First-principles data

[r2SCAN+U shifted to the HSE06 gap] LaMnPoO6 in C2/c: n∞ = 2.10, high-frequency dielectric constant = 4.40, n(589 nm) = 2.21, birefringence in the long-wavelength limit = 0.165, birefringence value (Δn) at λ = 589 nm = 0.187, optical absorption edge at 1 μm⁻¹ (direct transitions only) = 2.30 eV
[r2SCAN shifted to the HSE06 gap] Zn3GaAlSe6 in R3: n∞ = 2.46, high-frequency dielectric constant = 6.03, n(589 nm) = 2.61, birefringence in the long-wavelength limit = 0.022, birefringence value (Δn) at λ = 589 nm = 0.030, optical absorption edge at 1 μm⁻¹ (direct transitions only) = 2.67 eV